First-principles data

Q: What does r2SCAN give for a neutral vacancy on the copper sublattice in CaCuO$_2$ [Cmcm] (32-atom host supercell)?
A: The density of states within about 0.4 eV of the Fermi level is 0.135 states/eV per atom.

Q: What does r2SCAN give for the (10-11) surface of IrRh4 [R-3m] (6.9 Å film)?
A: The density of states within about 0.2 eV of the Fermi level is 1.506 states/eV per atom.